Calculated properties

Calculations on interstitial aluminum (Al_i) in Re2RhPt8 [C2/m] with r²SCAN (remark: with the framework broken) yield an Al–host binding energy for a single guest atom of -1.52 eV.
Calculations on a neutral copper-site vacancy (V_Cu) in Cu4ZrTe4 [I-42m] (Cu-rich) with r²SCAN yield an E_f of 0.33 eV.
Calculations on DyTaC2 [R-3m] with RPA on RPBE's orbitals, for r2SCAN's lowest face yield a surface formation energy calculated within the random-phase approximation (RPA) of 1.61 J m-2.
Calculations on Zn2SiO4 [I-42d] with HSE yield a calculated energy gap of 4.69 eV. In experiments on Zn2SiO4 (willemite, R-3), the band gap is 5.4 eV.
With r²SCAN, we obtain for Sc8In7IrF48 [R-3] an average volume per atom of 15.0 Å³ per atom.
With r2SCAN+rVV10, we obtain for TiIr [Pm-3m] a mass density of 13.42 g/cm^3, an energy relative to the most stable decomposition products of 114 meV/atom, a crystal binding energy relative to isolated atoms of 7.09 eV per atom and a DOS at the Fermi level of 0.96 per eV per atom.
Calculations on La3YO6(21-34) surface [R-3] with band alignment in G0W0 (on r2SCAN's bands) yield an IP (G0W0, most stable surface) of 5.89 eV and an E_vac − E_CBM (G_0W_0) of -0.27 eV.
Calculations on diamond cubic Si with r²SCAN yield an incompressibility of 97 GPa. When it is measured, the bulk modulus is 99 GPa (experimental reference value).
Calculations on YPt2Al2 [I4/mmm] with r²SCAN yield a calculated energy gap of 0.00 eV.
Calculations on Bi3TaO7 [C2221] with HSE yield a calculated minimum direct band gap of 3.53 eV.
Calculations on Y2CrSbO7 [Imma] with r²SCAN yield an incompressibility of 193 GPa.
Calculations on CdZn15Be16Se32 [I-4] with B3LYP yield an average volume per atom of 20.8 Å³ per atom.
With r²SCAN, we obtain for ZrPd4Au4(110) surface [I4/mmm] a r2SCAN energy change on adsorption of H2S without dissociation of -0.46 eV.
With r²SCAN, we obtain for orthorhombic Sr2Ge an incompressibility of 30 GPa.
With r2SCAN+rVV10, we obtain for BiO2(110) surface [C2/c] a semi-local DFT electron affinity (EA) of 4.39 eV and a semilocal IP of 5.75 eV.
With r2SCAN+rVV10, we obtain for Sr3GeN3 [R-3] a calculated minimum direct band gap of 0.71 eV.
With a hydrogen-like model (on r2SCAN+rVV10's band mass), we obtain for Li on Sn's site in SnO [Pmn21] (remark: a hydrogen-like estimate) an acceptor transition level relative to the valence band maximum of 0.07 eV and a distance of the deepest charge transition level from the closer band edge of 0.07 eV.
Calculations on In2SbP [I-42d] with HSE yield a calculated energy gap of 0.70 eV.
With r2SCAN+rVV10, we obtain for 1T-NbTe2 [P-3m1] (remark: the magnetic order is undecided) a highest magnetic moment on any atom of 0.21 μB, a net magnetization of 0.00 T, an abs(P(E_F)) of 0.00 % and a ferromagnetic stabilization energy relative to the lowest competing magnetic order of -2 meV per magnetic atom.
With r²SCAN, we obtain for Ca3Ni4Ge4(310) surface [I-43m] (remark: on the NiGe side of (310), next to Ca and Ni) a r2SCAN dissociative adsorption energy of H2 (adjacent fragments) of -1.11 eV.
With band alignment in G0W0 (on r2SCAN's bands), we obtain for scheelite-type SrMoO4(001) surface [I41/a] a G0W0 ionization potential of 8.65 eV, an E_vac − E_CBM (G_0W_0) of 2.45 eV, an E_CBM − E(H⁺/H₂) at pH 7 (G0W0, vacuum energy scale) of 1.58 eV, a G0W0 driving force for oxygen evolution at pH 7 of 3.39 eV and a lesser of the water reduction and oxidation margins at pH 7 from G_0W_0 band edges of the most stable face of 1.58 eV.
Calculations on PbAl2O4 [Ama2] with r²SCAN yield a calculated minimum direct band gap of 4.48 eV.
With r²SCAN, we obtain for Li7O2Cl3 [I4/mmm] a mass density of 2.08 g/cm^3, an energy relative to the most stable decomposition products of 19 meV/atom and a crystal binding energy relative to isolated atoms of 3.73 eV per atom.
Calculations on ErSeI(001) surface [Pmmn] with r2SCAN+D4 yield a surface energy γ of 0.07 J m-2.
Calculations on Mn3Zn11 [Cmmm] with r²SCAN yield a magnetic moment per atom of 0.00 Bohr magnetons per atom.
Calculations on Ta2Cr3Si [P63/mmc] with r²SCAN yield a mass density of 11.13 g/cm^3, an energy relative to the most stable decomposition products of 22 meV/atom, a crystal binding energy relative to isolated atoms of 5.46 eV per atom and a DOS at the Fermi level of 0.31 per eV per atom.
With r²SCAN, we obtain for A15 V3Pd(210) surface a work function Φ of 4.18 eV.
With r²SCAN, we obtain for SrBi3 [Pm-3m] a ΔE_f of -0.48 eV per atom.
With r²SCAN, we obtain for NaGdPd6O8 [Pm-3] (remark: the magnetic order is undecided) a magnetic moment per atom of 0.44 Bohr magnetons per atom.
With r²SCAN, we obtain for Li6Nb2O7 [P-1] an average volume per atom of 9.8 Å³ per atom.
With r²SCAN, we obtain for MnP-type IrSi a lowest E_f (antisite pair) of 3.43 eV.
With r2SCANh, we obtain for Mg7OsBe8Si16P32 [P1] a mass density of 2.62 g/cm^3 and an energy relative to the most stable decomposition products of 98 meV/atom.